Computed values

Crystal, Symmetry, System, Theory, Remark, Result
(100) β-platinum(II) iodide surface, -, "I termination above Pt, I and I", r2SCAN+rVV10, -, surface formation energy 0.31 J m⁻²
magnesium oxide (MgO), -, Fe_i, r2SCAN with HSE06 band edges, further charges may be stable, "0–0 transition energy for hole capture starting from charge state +1 3.47 eV; lattice relaxation energy for hole capture by the +1 charge state 1.54 eV; average vibrational quantum for hole capture by a center of charge +1 61 meV; S (Huang–Rhys, lower bound) for h⁺ capture at q = +1 25.2; classical barrier for nonradiative hole capture in charge state +1 0.61 eV; vertical emission energy for radiative hole capture by the +1 state 1.93 eV"
orthorhombic Cs2RbInP2, "Ibam, no. 72", V_Rb, DD-RSH-CAM, -, (0/1-) defect level above the top of the valence band 0.66 eV; (0/1-) defect level below the bottom of the conduction band 1.26 eV
monoclinic TiGe2O6, "C2/c, no. 15", "F_O, site 8f at 0.13 0.48 0.94, in the growth that favours it most", r2SCAN with HSE06 band edges, further charges may be stable, energy of defect formation with the Fermi level at the gap centre -0.31 eV
(001) monoclinic Cu2MgSiTe3S surface, "Cm, no. 8", "half a layer of Cu termination above Te, from the bulk band edges", HSE06, -, valence band maximum below the vacuum level 5.14 eV
(102) tetragonal YScIr2 surface, "P4/mmm, no. 123", Ir termination above YSc, r²SCAN, -, surface formation energy 1.77 J m⁻²
InAl3N4, Cm, "N on Al's site, site 2a at 0.5 0 0.5", r2SCAN with HSE06 band edges, further charges may be stable, unpaired electron count at charge +2 0.00; unpaired electron count at charge +1 1; unpaired electron count at charge 0 0.00; unpaired electron count at charge -1 1
(0001) rhombohedral InGaO3 surface, "R-3, no. 148", "Ga termination above 3 O, from the bulk band edges", r²SCAN, -, valence band maximum below the vacuum level 7.06 eV